rigid-ion Morse (force field) gives orthorhombic MgSnSiO5 (Amm2, No. 38) (+1.6% uniaxial strain along [001]) a strain energy per atom of 1.432 meV atom⁻¹ and a tension-positive uniaxial stress of 2.494 GPa.
DFT-LDA gives GeSi7 (Pmm2) (+4.5% shear strain between [100] and [010]) a strain energy per atom of 6.255 meV atom⁻¹ and a shear stress of 2.248 GPa.
MACE-MPA-0 (machine-learned potential) predicts that Ga2Al2SbPAs2 (Aem2) (-3% biaxial strain in the (010) plane) has a strain energy per atom of 19.18 meV atom⁻¹ and an average in-plane stress (σ_xx + σ_yy)/2 (tensile > 0) of -4.329 GPa.
GGA-PBEsol gives rhombohedral Sc2BiAlO6 (R3, No. 146) (+1% uniaxial strain along [0001]) a strain energy per atom of 0.532 meV atom⁻¹ and a tension-positive uniaxial stress of 1.578 GPa.
PET-OMat-S (machine-learned potential) predicts that Ru2IrNi (Pmm2) (+1.5% uniaxial strain along [100], other dimensions held) has a strain energy per atom of 4.119 meV atom⁻¹ and a tension-positive uniaxial stress of 6.405 GPa.
r2SCAN meta-GGA gives orthorhombic ordered CuAl0.5Ga0.5O2 (Imm2, No. 44) (-0.5% biaxial strain in the (001) plane) a strain energy per atom of 0.910 meV atom⁻¹ and an average in-plane stress (σ_xx + σ_yy)/2 (tensile > 0) of -2.355 GPa.
MACE-MPA-0 (machine-learned potential) predicts that tetragonal iron diantimonide (I4/mcm, No. 140) (+1% uniaxial strain along [001]) has a strain energy per atom of 0.563 meV atom⁻¹ and a tension-positive uniaxial stress of 0.922 GPa.
Tersoff (force field) gives 4H-germanium (+1.5% biaxial strain in the (0001) plane) a strain energy per atom of 5.700 meV atom⁻¹ and an average in-plane stress (σ_xx + σ_yy)/2 (tensile > 0) of 2.617 GPa.
PET-OMat-S (machine-learned potential) predicts that monoclinic ordered Ge0.75Si0.25O2 (C2/m, No. 12) (+2.25% shear strain between [100] and [010]) has a strain energy per atom of 2.197 meV atom⁻¹ and a shear stress of 3.360 GPa.
PBE+D3(BJ) gives tetragonal ordered In0.5Ga0.5N (P-4m2, No. 115) (-1% uniaxial strain along [100]) a strain energy per atom of 0.855 meV atom⁻¹ and a tension-positive uniaxial stress of -2.011 GPa.
GGA-PBEsol predicts that trigonal ordered In0.5Ga0.5Sb (P3m1, No. 156) (-1% biaxial strain in the (0001) plane) has a strain energy per atom of 2.454 meV atom⁻¹ and an average in-plane stress (σ_xx + σ_yy)/2 (tensile > 0) of -1.067 GPa.
GGA-PBE predicts that BaCu2PBr (I4mm) (+3% biaxial strain in the (001) plane) has a strain energy per atom of 11.34 meV atom⁻¹ and an average in-plane stress (σ_xx + σ_yy)/2 (tensile > 0) of 2.463 GPa.
SevenNet-0 (machine-learned potential) gives tetragonal ordered CoGe0.4Si0.6 (P4/mmm, No. 123) (+2.25% biaxial strain in the (001) plane) a strain energy per atom of 7.966 meV atom⁻¹ and an average in-plane stress (σ_xx + σ_yy)/2 (tensile > 0) of 5.074 GPa.
PET-OMat-S (machine-learned potential) gives NaH (Fm-3m) (-1% biaxial strain in the (001) plane) a strain energy per atom of 0.472 meV atom⁻¹ and an average in-plane stress (σ_xx + σ_yy)/2 (tensile > 0) of -0.557 GPa.
GGA-PBEsol predicts that orthorhombic ZnInAlO4 (Imma, No. 74) (-4.5% uniaxial strain along [010], other dimensions held) has a strain energy per atom of 20.79 meV atom⁻¹ and a tension-positive uniaxial stress of -13.80 GPa.
PET-OMAD-S+D3(BJ) (machine-learned potential) predicts that monoclinic ZrPtS4 (P2/m, No. 10) (-3% biaxial strain in the (100) plane) has a strain energy per atom of 14.55 meV atom⁻¹ and an average in-plane stress (σ_xx + σ_yy)/2 (tensile > 0) of -4.389 GPa.
PET-OMat-S (machine-learned potential) gives CrSb2 (Fdd2) (-1.5% biaxial strain in the (010) plane) a strain energy per atom of 3.778 meV atom⁻¹ and an average in-plane stress (σ_xx + σ_yy)/2 (tensile > 0) of -1.596 GPa.
optB88-vdW predicts that LiInTe2 (R3m) (+1% biaxial strain in the (0001) plane) (remark: doubtful: it includes the strain energy of another functional's geometry) has a strain energy per atom of -1.908 meV atom⁻¹.
MACE-MPA-0 (machine-learned potential) predicts that tetragonal Sr3HfRuO7 (I4mm, No. 107) (+0.8% biaxial strain in the (001) plane) has a strain energy per atom of 1.338 meV atom⁻¹ and an average in-plane stress (σ_xx + σ_yy)/2 (tensile > 0) of 1.849 GPa.
MEAM (force field) predicts that 24R-SiC (R3m) (+1.2% shear strain between [0001] and [1-100]) has a strain energy per atom of 0.530 meV atom⁻¹ and a shear stress of 1.359 GPa.
SCC-DFTB (tight binding) predicts that BC8 silicon (+2% biaxial strain in the (001) plane, other dimensions held) has a strain energy per atom of 11.07 meV atom⁻¹ and an average in-plane stress (σ_xx + σ_yy)/2 (tensile > 0) of 4.581 GPa.
PET-OMat-S (machine-learned potential) gives β-quartz silica (+1.5% biaxial strain in the (0001) plane) a strain energy per atom of 2.919 meV atom⁻¹ and an average in-plane stress (σ_xx + σ_yy)/2 (tensile > 0) of 2.236 GPa.
MEAM (force field) predicts that tetragonal CoAl3 (P4/mmm, No. 123) (+2.4% biaxial strain in the (001) plane, other dimensions held) has a strain energy per atom of 13.93 meV atom⁻¹ and an average in-plane stress (σ_xx + σ_yy)/2 (tensile > 0) of 6.221 GPa.
DFT-LDA gives Zr2InC MAX phase (P63/mmc) (+1% biaxial strain in the (0001) plane) a strain energy per atom of 2.760 meV atom⁻¹ and an average in-plane stress (σ_xx + σ_yy)/2 (tensile > 0) of 2.992 GPa.